With HSEsol, we obtain for 2H-TaS₂ [#194] (remark: doubtful: it includes the strain energy of another functional's geometry) an energy difference ΔE with respect to the Fmm2 phase of -2.83 meV atom⁻¹.